IrAl (Pm3̄m), F at a vacancy trap on the Ir sublattice, F adjacent to 6 Al
functional: r²SCAN
remark: the real crystal is probably full of vacancies, unlike this ideal one
d_min(F-Al): 2.02 Å
d(F–V_Ir) with the vacancy at the nearest ideal Ir site: 0.49 Å

fcc Ag bicrystal boundary of Σ3 asymmetric tilt type, (771)∥(113), tilt axis [11̄0]
functional: r²SCAN
remark: this method missed its lab check
GBE: 0.242 J m⁻²
excess volume per unit area: 0.14 Å

rutile TiO2 (P42/mnm), Fe on Ti's site, charge +1, spin 3/2, about C2v symmetry, nucleus: O with 3 Ti at 1.92 to 2.03 Å, 3.54 Å from the atom with the most spin, mean of 2 alike
functional: HSE
remark: this charge is never the stable one; the ground state is unsure
¹⁷O hyperfine coupling (Axx + Ayy + Azz)/3: -0.16 MHz
¹⁷O dipolar hyperfine coupling T (A∥ = a_iso + 2T): -0.38 MHz
Voronoi spin population of the atom: 0.003 electrons
p contribution to the site's PAW-sphere spin magnetisation: 0.003 electrons

Ti(HCl)(NH₂)(a) → Ti(NH₂)(a) + HCl(a), TiN(100), N/Ti termination
functional: r2SCAN+rVV10//rev-vdW-DF2
remark: the same calculation in rev-vdW-DF2 missed its lab check; freeing the products takes more than this barrier; a reactant or product has no intact minimum
transition-state energy relative to the adsorbed reactant: 0.43 eV

dissociative electron capture by gaseous MoSCl₂ to give MoSCl⁻ and atomic chlorine
functional: B2GP-PLYP-D3(BJ)//ωB97X-D3(BJ)
remark: not checked against measurements; spin-contaminated
thermochemical onset at 0 K: 2.31 eV

HgTl (Pm-3m), r2SCAN structure
functional: r2SCAN+SOC + Boltzmann transport with a constant relaxation time
remark: the same calculation in r2SCAN missed its lab check on Hall coefficients for a constant mean free path
ordinary Hall coefficient for ωcτ ≪ 1 at 295 K (RH < 0 for electrons): -2.24 ×10⁻¹⁰ m³/C

nickel monoaluminide (Pm3̄m), 1/2[111̄](112) slip
functional: PBEsol on r2SCAN geometries
remark: not checked against measurements
unstable stacking fault energy γ_usf with relaxation only normal to the slip plane: 921 mJ/m²
GSFE at full slip (normal relaxation only): 956 mJ/m²

gaseous SF2Br⁺, cation of: bromodifluorosulfur
functional: ωB97M-V//ωB97X-D3(BJ)
multiplicity of the electronic ground state: 1

Si(100)-(2×1), with one Cl on each dimer atom, etch step (*Si)2(*SiCl)Si• + SF4(g) → (*Si)2(*SiCl)SiF + SF3(g) (the dangling bond taking F from SF4), 1.18 nm² cell
functional: transition-state theory on r2SCAN+rVV10
remark: this method missed its lab check on barriers; semilocal DFT tends to lower or remove radicals' barriers
log10 of the reaction rate per free site (s⁻¹) from the gas at 1 Torr and 25 °C: 3.6
log10 of the reaction rate per free site (s⁻¹) from the gas at 1 Torr and 250 °C: 2.9
log10 of the reaction rate per free site (s⁻¹) from the gas at 1 Torr and 600 °C: 2.8
log10 of the rate constant (s⁻¹) from the adsorbed state at 25 °C: 8.9
log10 of the rate constant (s⁻¹) from the adsorbed state at 250 °C: 10.9
log10 of the rate constant (s⁻¹) from the adsorbed state at 600 °C: 12.0

dmbd adsorbed on Ru/Si-terminated CsCl-type RuSi(110), dmbd: 2,3-dimethylbutadiene
functional: RPBE//rev-vdW-DF2
remark: the same calculation in rev-vdW-DF2 missed its lab check
chemisorption or physisorption energy (negative if bound): 0.10 eV
ΔEf [CH₄(g)/H₂(g) reference]: 6.61 eV

a-Ta₂O₅ (4.7 OH/nm²), inhibitor layer of butanethiol (bound by BuSH + OH* → C4H9S* + H2O), 1.27 nm² surface unit cell
functional: ωB97M-V//r2SCAN+rVV10
remark: r2SCAN+rVV10 missed its lab check on layers' densities and losses; one patch of a glass that a learned potential made; the full layer is unfavourable at 200 °C and 100 Pa; the slab has a lower form
saturation uptake per unit area, until sites run out or further molecules gain over 0.6 eV less than the first: 3.9 molecules per nm²

amorphous InGaZnO_x (In/Ga/Zn molar ratio 1/3/6), Zn atom (neighbours O at 1.88, 1.88, 2.11 and 2.25 Å; nearest metal Ga at 2.99 Å; 2.56 Å from the defect) at an O vacancy (charge +2; the missing O was bonded to 1 Ga and 2 Zn; nearest metals Ga at 1.8 Å, Zn at 2.6 Å, Zn at 3.0 Å, Zn at 3.3 Å and Zn at 3.5 Å)
functional: r2SCAN ΔSCF
remark: not checked against measurements; a learned potential made the glass; includes a lasting rearrangement of the glass; without the cell's charged background, about 0.2 eV higher per unit of positive charge
core-electron binding energy shift ΔCEBE of Zn 2p from the Zn mean in the defect-free film: 0.36 eV

the gas-phase reaction NiCl2(NHMe2) → NiCl2 + HNMe2
functional: a collision-limit estimate on ωB97M(2)//PBE0-D3(BJ)
remark: not checked against measurements
common logarithm of an upper bound on the high-pressure-limit rate constant in s⁻¹ at 200 °C: 1.4
common logarithm of an upper bound on the high-pressure-limit rate constant in s⁻¹ at 300 °C: 4.2
common logarithm of an upper bound on the high-pressure-limit rate constant in s⁻¹ at 400 °C: 6.1

the reaction AlCl3* → AlCl2* + Cl* on Al-terminated Al3Ta(110)
functional: r2SCAN+rVV10//rev-vdW-DF2
remark: this method puts whole depositions too far uphill
reaction energy E_rxn, non-interacting separate adsorbates: 0.56 eV

Σ19 (116)[1-10] symmetric tilt grain boundary in bcc Mo
functional: PBEsol + Landauer transport
remark: the same calculation in r2SCAN missed its lab check
resistance-area product: 0.824 fΩ m²
mean electron reflection probability: 51.2 %
area-normalized Landauer conductance: 0.6217 ×10¹⁵ S/m²

interstitial N at the (103)[010] symmetric tilt grain boundary in C11b MoSi2, one solute atom per 0.99 nm²
functional: r²SCAN
remark: not checked against measurements
ΔW_sep per solute atom (Rice-Wang), as-cleaved solute site, negative for embrittlement: -2.65 eV
ΔW_sep (solute at its as-cleaved surface site): -0.43 J m⁻²
segregation energy to the free surface from an interstitial site in bulk MoSi₂, solute left where cleavage leaves it (negative if bound): -4.04 eV

the gas-phase reaction AsH2(nPr) → AsH2 + nPr
functional: r2SCAN-D4//PBE0-D3(BJ)
bond dissociation enthalpy at 298 K: 233.8 kJ mol⁻¹

perovskite-type SrTiO₃ in which barium replaces 3 of the strontium atoms in 4 formula units, lowest arrangement found, (111) film at 0% biaxial strain, space group Pm, pseudocubic axes a ≤ b ≤ c, single domain at 0 K and fixed strain
functional: r2SCAN+rVV10 with PBEsol's Born charges and ε∞
remark: this method missed its lab check; for one orientation of the dopants; the cell is polar, so this may be a frozen ferroelectric's response; omits the quantum motion that keeps real SrTiO3 non-polar
avg. static dielectric constant κ: 70.8
total (electronic + ionic) out-of-plane dielectric constant: 82.6
total (electronic + ionic) dielectric constant along a: 86.8
static permittivity in the b direction: 62.8
c-axis static dielectric constant: 62.8

zincite (zinc oxide), Zn-site Ce (Ce_Zn)
functional: r²SCAN
Bader charge of the Ce atom in charge state +2: 2.30 e
Bader charge of the Ce atom in charge state +1: 2.08 e

ZnTe (F-43m), Frank partial of interstitial type, Burgers vector 1/3⟨111⟩, line along ⟨110⟩, fault plane (111), lowest core structure found, dipole array with cores 22 Å apart
functional: r²SCAN
remark: not checked against measurements
θ_min at the Te core: 86 deg
widest bond angle at the tellurium core: 131 deg
minimum Voronoi atomic volume deviation from the bulk value in the Te dislocation core: -5.8 %
upper limit of the per-atom Voronoi volume change with respect to the perfect crystal, Te core: 20.7 %

Ce-substituted Pca2₁ HfO₂, 6.25% of cation sites, (001) layer biaxially strained by 0%, one Hf₃₀Ce₂O₆₄ quasirandom cell, no configurational averaging
functional: GGA-PBEsol
remark: not checked against measurements
tr(ε^S)/3 (static, relative): 23.6
static dielectric constant perpendicular to the film plane at constant strain: 23.9
ε∞ (mean): 5.32
static dielectric constant along the long a axis at fixed strain: 21.0
εb at fixed strain (static): 25.8
static relative permittivity εr along the polar c-axis at constant strain: 23.9

Mn(CO)₅Cl as a crystalline solid, molecular solid, space group: Pnma, formula units per primitive cell: 4
functional: r2SCAN+rVV10//rev-vdW-DF2
remark: the same calculation in rev-vdW-DF2 missed its lab check on differences between like compounds; melting and decomposition are ignored
base-10 logarithm of the vapor pressure in Pa at -25 °C: -3.5
base-10 logarithm of the vapor pressure in Pa at 25 °C: -0.3
base-10 logarithm of the vapor pressure in Pa at 75 °C: 2.0
T_sub at a vapor pressure of 1 Torr: 352 K

interstitial O in amorphous In-Zn oxide (In:Zn = 1:3), at a site where it rests at charge 0 as a peroxide ion, with O bonded to Zn at 1.94 Å, In at 2.17 Å, and O bonded to Zn at 1.98 Å, In at 2.24 Å, In at 2.63 Å
functional: DD-PBE0
remark: a learned potential made the glass; not checked against measurements, and a related check on crystals missed; a single hole may be bound too weakly; one site in one model
E_CBM - E(0/1-): 0.50 eV
acceptor ionization energy (0/1-): 2.35 eV

gaseous MoH(CO)2, name: dicarbonylhydridomolybdenum
functional: binary-encounter-Bethe (BEB) theory on Hartree-Fock orbitals with an ωB97M-V threshold
remark: not checked against measurements; Hartree-Fock's electronic state may differ from DFT's
8 eV total electron ionisation (EI) cross-section: 0.0226 Å²
10 eV total electron ionisation (EI) cross-section: 0.452 Å²
12 eV total electron ionisation (EI) cross-section: 1.26 Å²
15 eV total electron ionisation (EI) cross-section: 2.54 Å²
20 eV total electron ionisation (EI) cross-section: 4.71 Å²
30 eV total electron ionisation (EI) cross-section: 8.09 Å²